Relaxed structures from a DFT study of Na on Al's site in AlN (P63mc)

They can include metastable forms, forms that only their symmetry keeps from distorting, and reference structures, such as a clean host or a free molecule. Many lattices were held, and may come from another functional. Learned potentials proposed many of the starting structures, and made any amorphous part.

A supercell with the defect (79 Al, 80 N and 1 Na atoms, charge +1, net moment 1 μB), relaxed in HSE06:
160
Lattice="-12.4285 0 0 6.2142 -5.3817 9.9579 -1.5536 13.4542 0" pbc="T T T"
Al -12.5 1.863 0.038
Al -9.25 1.862 0.037
Al -10.876 4.494 0.001
Al -7.749 4.501 0.004
Al -4.663 4.483 0
Al -1.569 4.502 0
Al -12.429 7.163 0
Al -9.311 7.155 0.006
Al -6.21 7.176 0.003
Al -3.122 7.156 0.004
Al -10.855 9.775 0.034
Al -1.574 9.775 0.034
Al -7.761 9.859 0.004
Al -4.668 9.861 0.004
Al -9.24 12.584 0.037
Al -6.214 12.563 0.006
Al -3.188 12.586 0.038
N -7.765 -0.896 1.909
N -4.661 -0.897 1.9
N -1.556 -0.895 1.91
N -9.318 1.796 1.908
N -6.217 1.788 1.895
N -3.105 1.79 1.896
N -0.003 1.798 1.91
N -10.877 4.483 1.897
N -7.767 4.485 1.906
N -4.66 4.482 1.904
N -1.553 4.485 1.897
N -9.318 7.171 1.906
N -6.213 7.175 1.91
N -3.111 7.171 1.905
N 0 7.178 1.897
N -10.875 9.861 1.907
N -7.767 9.867 1.905
N -4.662 9.868 1.906
N -1.554 9.861 1.907
N -10.875 -0.898 2.058
Al -10.876 0.89 2.513
Al -7.767 0.898 2.506
Al -4.66 0.898 2.491
Al -1.554 0.899 2.507
Al -9.325 3.593 2.496
Al -6.213 3.582 2.483
Al -3.103 3.585 2.486
Al 0 3.595 2.501
Al -10.878 6.277 2.486
Al -7.764 6.278 2.496
Al -4.662 6.275 2.494
Al -1.552 6.277 2.486
Al -9.319 8.967 2.492
Al -6.214 8.968 2.494
Al -3.11 8.967 2.492
Al 0 8.968 2.506
Al -10.882 11.663 2.513
Al -7.764 11.661 2.498
Al -4.664 11.662 2.498
Al -1.547 11.663 2.513
N -9.306 -1.802 4.414
N -6.212 -1.786 4.39
N -3.109 -1.786 4.39
N -0.016 -1.803 4.413
N -7.769 0.899 4.398
N -4.66 0.898 4.39
N -1.551 0.899 4.398
N 1.552 0.916 4.413
N -9.326 3.588 4.389
N -6.214 3.579 4.379
N -3.101 3.583 4.383
N -0.001 3.591 4.395
N -7.765 6.279 4.408
N -4.663 6.277 4.407
N -1.549 6.276 4.383
N 1.549 6.276 4.383
N -9.325 8.97 4.384
N -6.214 8.97 4.408
N -3.103 8.97 4.384
N 0 8.97 4.398
Al -7.767 -0.895 4.987
Al -4.66 -0.893 4.98
Al -1.554 -0.894 4.988
Al 1.553 -0.897 4.956
Al -9.323 1.796 4.987
Al -6.213 1.789 4.98
Al -3.105 1.791 4.98
Al -0.001 1.799 4.991
Al -7.768 4.467 4.958
Al -4.658 4.465 4.955
Al -1.554 4.484 4.977
Al 1.552 4.484 4.98
Al -9.335 7.179 4.957
Al -6.213 7.176 4.975
Al -3.094 7.179 4.956
Al 0 7.174 4.975
Al -7.781 9.877 4.958
Al -4.647 9.877 4.959
Al -1.554 9.866 4.988
Al 1.553 9.866 4.988
N -6.233 -3.575 6.853
N -3.088 -3.575 6.853
N 0.001 -3.591 6.887
N 3.105 -3.59 6.887
N -7.77 -0.892 6.884
N -4.66 -0.899 6.881
N -1.551 -0.892 6.885
N 1.552 -0.898 6.871
N -6.213 1.789 6.882
N -3.106 1.787 6.879
N -0.001 1.798 6.888
N 3.106 1.791 6.884
N -7.768 4.461 6.854
N -4.659 4.46 6.852
N -1.556 4.484 6.88
N 1.555 4.485 6.881
N -9.338 7.184 6.853
N -6.214 7.177 6.941
N -3.09 7.184 6.852
N 0 7.176 6.874
Al -7.807 6.254 7.369
Al -4.621 6.253 7.368
Al -6.214 9.021 7.363
Al -6.22 -1.782 7.459
Al -3.1 -1.782 7.461
Al 0.004 -1.79 7.461
Al 3.102 -1.789 7.46
Al -7.771 0.899 7.468
Al -4.658 0.896 7.467
Al -1.55 0.899 7.47
Al 1.551 0.892 7.463
Al -6.214 3.579 7.455
Al -3.101 3.576 7.461
Al 0 3.588 7.471
Al 3.101 3.578 7.463
Al -1.546 6.277 7.457
Al 1.546 6.278 7.458
Al -3.103 8.972 7.456
Al 0 8.968 7.465
Al 3.102 8.973 7.457
N -4.661 -4.132 9.254
N -4.373 6.109 9.258
N 4.372 6.11 9.259
N -1.558 -4.486 9.367
N 1.554 -4.487 9.368
N 4.664 -4.484 9.368
N -6.226 -1.762 9.361
N -3.094 -1.761 9.365
N 0.001 -1.795 9.369
N 3.105 -1.791 9.367
N -4.658 0.901 9.37
N -1.545 0.9 9.372
N 1.547 0.889 9.369
N 4.656 0.906 9.37
N -6.214 3.59 9.365
N -3.088 3.562 9.366
N 0.001 3.586 9.373
N 3.087 3.564 9.367
N -1.532 6.272 9.362
N 1.532 6.274 9.362
Na -6.214 7.189 9.802
Al 0.011 -3.582 9.956
Al 3.096 -3.578 9.956
